r2SCAN+rVV10 run on C₄H₁₂O₁₀Sr [P1̄] finished: B/G = 3.21, speed of sound (longitudinal) = 4.61 km/s, transverse wave speed cT = 2.16 km/s, Debye-averaged speed of sound = 2.43 km/s, ΘD = 348 K, κL,min = 1.1 W/mK
r2SCAN+rVV10 run on SiAs4Te7 [P-3m1] finished: B/G = 1.42, speed of sound (longitudinal) = 3.45 km/s, transverse wave speed cT = 2.08 km/s, Debye-averaged speed of sound = 2.30 km/s, ΘD = 227 K, κL,min = 0.47 W/mK
r2SCAN run on SrCa(CO₃)₂ [Pmc2₁] finished: B/G = 2.50, speed of sound (longitudinal) = 5.92 km/s, transverse wave speed cT = 3.03 km/s, Debye-averaged speed of sound = 3.39 km/s, ΘD = 437 K, κL,min = 1.2 W/mK
r2SCAN run on HfTiRh₂ [P4/mmm] (remark: metallic, and in good metals electrons carry most of the heat) finished: B/G = 4.48, speed of sound (longitudinal) = 4.74 km/s, transverse wave speed cT = 1.96 km/s, Debye-averaged speed of sound = 2.22 km/s, ΘD = 263 K, κL,min = 0.76 W/mK
r2SCAN run on SrCaAgGa [Amm2] (remark: metallic, and in good metals electrons carry most of the heat) finished: B/G = 3.29, speed of sound (longitudinal) = 3.19 km/s, transverse wave speed cT = 1.48 km/s, Debye-averaged speed of sound = 1.67 km/s, ΘD = 162 K, κL,min = 0.36 W/mK
r2SCAN run on Gd₂Ge₂O₇ [P4₁2₁2] finished: B/G = 2.63, speed of sound (longitudinal) = 5.80 km/s, transverse wave speed cT = 2.91 km/s, Debye-averaged speed of sound = 3.27 km/s, ΘD = 408 K, κL,min = 1.1 W/mK
r2SCAN run on Sc₄RhGa₂Al [R3̄m] (remark: metallic, and in good metals electrons carry most of the heat) finished: B/G = 2.38, speed of sound (longitudinal) = 5.42 km/s, transverse wave speed cT = 2.81 km/s, Debye-averaged speed of sound = 3.15 km/s, ΘD = 355 K, κL,min = 0.88 W/mK
r2SCAN+rVV10 run on La₃ZnO [Imma] (remark: metallic, and in good metals electrons carry most of the heat) finished: B/G = 2.72, speed of sound (longitudinal) = 3.91 km/s, transverse wave speed cT = 1.94 km/s, Debye-averaged speed of sound = 2.18 km/s, ΘD = 222 K, κL,min = 0.51 W/mK
r2SCAN run on TaV₃C [Pnma] (remark: metallic, and in good metals electrons carry most of the heat) finished: B/G = 1.81, speed of sound (longitudinal) = 6.73 km/s, transverse wave speed cT = 3.80 km/s, Debye-averaged speed of sound = 4.22 km/s, ΘD = 547 K, κL,min = 1.5 W/mK
r2SCAN run on Hf₃Zr₂Bi₂ [C2/m] (remark: metallic, and in good metals electrons carry most of the heat) finished: B/G = 2.20, speed of sound (longitudinal) = 3.80 km/s, transverse wave speed cT = 2.02 km/s, Debye-averaged speed of sound = 2.26 km/s, ΘD = 234 K, κL,min = 0.53 W/mK
r2SCAN run on K2CuP2O7 [P-421m] finished: B/G = 1.75, speed of sound (longitudinal) = 5.64 km/s, transverse wave speed cT = 3.21 km/s, Debye-averaged speed of sound = 3.57 km/s, ΘD = 432 K, κL,min = 1.1 W/mK
r2SCAN run on Ag₅Ga [C2/m] (remark: metallic, and in good metals electrons carry most of the heat) finished: B/G = 4.61, speed of sound (longitudinal) = 3.62 km/s, transverse wave speed cT = 1.49 km/s, Debye-averaged speed of sound = 1.68 km/s, ΘD = 195 K, κL,min = 0.55 W/mK
r2SCAN run on SrNi₂In₅ [Immm] (remark: metallic, and in good metals electrons carry most of the heat) finished: B/G = 1.85, speed of sound (longitudinal) = 3.93 km/s, transverse wave speed cT = 2.20 km/s, Debye-averaged speed of sound = 2.45 km/s, ΘD = 260 K, κL,min = 0.59 W/mK
r2SCAN run on NaLiAs₂S₄ [P1] finished: B/G = 1.79, speed of sound (longitudinal) = 3.70 km/s, transverse wave speed cT = 2.09 km/s, Debye-averaged speed of sound = 2.33 km/s, ΘD = 248 K, κL,min = 0.56 W/mK
r2SCAN run on Cr₂C [Pbcn] (remark: metallic, and in good metals electrons carry most of the heat) finished: B/G = 1.29, speed of sound (longitudinal) = 6.85 km/s, transverse wave speed cT = 4.23 km/s, Debye-averaged speed of sound = 4.67 km/s, ΘD = 634 K, κL,min = 1.8 W/mK
r2SCAN run on TaNbMo [Fmm2] (remark: metallic, and in good metals electrons carry most of the heat) finished: B/G = 3.33, speed of sound (longitudinal) = 4.96 km/s, transverse wave speed cT = 2.30 km/s, Debye-averaged speed of sound = 2.59 km/s, ΘD = 299 K, κL,min = 0.80 W/mK
r2SCAN run on ZrTa₂B₆ [P6/mmm] (remark: metallic, and in good metals electrons carry most of the heat) finished: B/G = 1.32, speed of sound (longitudinal) = 7.61 km/s, transverse wave speed cT = 4.67 km/s, Debye-averaged speed of sound = 5.16 km/s, ΘD = 726 K, κL,min = 2.1 W/mK
r2SCAN run on Zr₆IrN [P1̄] (remark: metallic, and in good metals electrons carry most of the heat) finished: B/G = 2.06, speed of sound (longitudinal) = 5.09 km/s, transverse wave speed cT = 2.77 km/s, Debye-averaged speed of sound = 3.09 km/s, ΘD = 342 K, κL,min = 0.82 W/mK
r2SCAN+rVV10 run on Ba₅AuAs [P2₁/m] (remark: metallic, and in good metals electrons carry most of the heat) finished: B/G = 1.96, speed of sound (longitudinal) = 1.97 km/s, transverse wave speed cT = 1.09 km/s, Debye-averaged speed of sound = 1.21 km/s, ΘD = 98 K, κL,min = 0.17 W/mK
r2SCAN run on CuInSeS [I2₁2₁2₁] finished: B/G = 2.66, speed of sound (longitudinal) = 4.37 km/s, transverse wave speed cT = 2.19 km/s, Debye-averaged speed of sound = 2.45 km/s, ΘD = 258 K, κL,min = 0.60 W/mK
r2SCAN run on MgCuSi [P4/nmm] (remark: metallic, and in good metals electrons carry most of the heat) finished: B/G = 1.92, speed of sound (longitudinal) = 6.13 km/s, transverse wave speed cT = 3.40 km/s, Debye-averaged speed of sound = 3.78 km/s, ΘD = 450 K, κL,min = 1.1 W/mK
r2SCAN run on Sr2Pt6AlB [R-3m] (remark: metallic, and in good metals electrons carry most of the heat) finished: B/G = 2.83, speed of sound (longitudinal) = 3.98 km/s, transverse wave speed cT = 1.95 km/s, Debye-averaged speed of sound = 2.19 km/s, ΘD = 247 K, κL,min = 0.63 W/mK
r2SCAN run on HfMn₆Al₆ [Imm2] (remark: metallic, and in good metals electrons carry most of the heat) finished: B/G = 1.19, speed of sound (longitudinal) = 6.09 km/s, transverse wave speed cT = 3.83 km/s, Debye-averaged speed of sound = 4.22 km/s, ΘD = 511 K, κL,min = 1.3 W/mK
r2SCAN run on BaAg₂Al₆ [P4/mmm] (remark: metallic, and in good metals electrons carry most of the heat) finished: B/G = 2.65, speed of sound (longitudinal) = 4.54 km/s, transverse wave speed cT = 2.27 km/s, Debye-averaged speed of sound = 2.55 km/s, ΘD = 277 K, κL,min = 0.67 W/mK
r2SCAN+rVV10 run on Mg₅TeSe₄ [I4̄m2] finished: B/G = 2.98, speed of sound (longitudinal) = 4.50 km/s, transverse wave speed cT = 2.17 km/s, Debye-averaged speed of sound = 2.44 km/s, ΘD = 241 K, κL,min = 0.54 W/mK
r2SCAN+U run on ZnNi₂AsO₆ [P1] finished: B/G = 2.53, speed of sound (longitudinal) = 6.89 km/s, transverse wave speed cT = 3.50 km/s, Debye-averaged speed of sound = 3.93 km/s, ΘD = 549 K, κL,min = 1.7 W/mK
r2SCAN+rVV10 run on Sr₄TeS₃ [R3̄m] finished: B/G = 1.52, speed of sound (longitudinal) = 4.76 km/s, transverse wave speed cT = 2.82 km/s, Debye-averaged speed of sound = 3.12 km/s, ΘD = 301 K, κL,min = 0.61 W/mK
r2SCAN run on Y₂RuSnC [P4/mmm] (remark: metallic, and in good metals electrons carry most of the heat) finished: B/G = 2.20, speed of sound (longitudinal) = 5.16 km/s, transverse wave speed cT = 2.75 km/s, Debye-averaged speed of sound = 3.07 km/s, ΘD = 338 K, κL,min = 0.81 W/mK
r2SCAN+rVV10 run on Pb2Bi2Te4S [P-3m1] finished: B/G = 1.66, speed of sound (longitudinal) = 2.86 km/s, transverse wave speed cT = 1.65 km/s, Debye-averaged speed of sound = 1.83 km/s, ΘD = 170 K, κL,min = 0.33 W/mK
r2SCAN run on BaCaB12 [Fm-3m] (remark: metallic, and in good metals electrons carry most of the heat) finished: B/G = 1.28, speed of sound (longitudinal) = 9.55 km/s, transverse wave speed cT = 5.91 km/s, Debye-averaged speed of sound = 6.52 km/s, ΘD = 882 K, κL,min = 2.5 W/mK
r2SCAN run on half-Heusler TiNiGe [F-43m] finished: B/G = 1.70, speed of sound (longitudinal) = 6.52 km/s, transverse wave speed cT = 3.75 km/s, Debye-averaged speed of sound = 4.16 km/s, ΘD = 505 K, κL,min = 1.3 W/mK
r2SCAN run on ZrPd₃Si₃ [Cmcm] (remark: metallic, and in good metals electrons carry most of the heat) finished: B/G = 2.51, speed of sound (longitudinal) = 5.63 km/s, transverse wave speed cT = 2.87 km/s, Debye-averaged speed of sound = 3.22 km/s, ΘD = 388 K, κL,min = 1.0 W/mK